Calculated properties

Task: estimate the r²SCAN+rVV10 result for the reaction N-H* + N-SiH2I* → (N)2SiH2* + HI (later ligand exchange; following N-H* + SiH2I2 → N-SiH2I* + HI; the grafted Si is bonded to one NH of the surface) on β-Si3N4(0001) with 6.0 NH2 and 6.0 NH per nm² (1.50 nm² cell).
Answer: length of the new Si-N bond in the product 1.76 Å

Task: estimate the r²SCAN+rVV10 result for the reaction Si-H* + SiMe3(NMe2) → Si-NMe2* + SiHMe3 (SiMe3(NMe2) = (dimethylamino)trimethylsilane) on Si(110), with one H on each top Si atom (1.25 nm² cell).
Answer: length of the new Si-N bond in the product 1.74 Å

Task: estimate the r²SCAN+rVV10 result for the reaction SiH4(g) → SiH3* + H* (dissociative adsorption; SiH3 goes to the N atom and H to the Ga atom) at two bonded surface atoms (bare Ga and bare N) on clean (11-20) surface of GaN (lateral cell area of 1.14 nm²).
Answer: length of the new Si-N bond in the product 1.72 Å and length of the new H-Ga bond in the product 1.54 Å

Q: What does r²SCAN+rVV10 give for the reaction N-H* + SiMe3(NMe2) → N-SiMe3* + HNMe2 (SiMe3(NMe2) = (dimethylamino)trimethylsilane) on NH-terminated TiN(111) (a full NH monolayer on the sites of the next N layer) (slab cell with a surface area of 0.93 nm²)?
A: The length of the new Si-N bond in the product is 1.74 Å.

Q: What does r²SCAN+rVV10 give for the reaction N-H* + SiH3(NiPr2) → N-SiH3* + HNiPr2 (first ligand exchange) on NH2-covered α-cristobalite SiO2(101) (coverage 4.9 nm⁻²) (lateral cell size 1.63 nm²) (remark: the surface is metastable, as it has a lower form)?
A: The length of the new Si-N bond in the product is 1.72 Å.

Task: estimate the r²SCAN+rVV10 result for the reaction N-H* + SiMe3(NMe2) → N-SiMe3* + HNMe2 (SiMe3(NMe2) = (dimethylamino)trimethylsilane) on monoclinic HfO2(001) (aminated, bridging NH2: 3.8 nm⁻², bridging OH: 3.8 nm⁻²) (slab cell with a surface area of 1.06 nm²) (remark: the slab has a lower form).
Answer: length of the new Si-N bond in the product 1.75 Å

Q: What does r²SCAN+rVV10 give for the reaction Si-H* + SiMe3(NMe2) → Si-NMe2* + SiHMe3 (SiMe3(NMe2) = (dimethylamino)trimethylsilane) on (2×1)-reconstructed Si0.5Ge0.5(100) with each dimer atom capped by one H (slab cell with a surface area of 1.22 nm²) (remark: one random arrangement of the alloy)?
A: The length of the new Si-N bond in the product is 1.73 Å.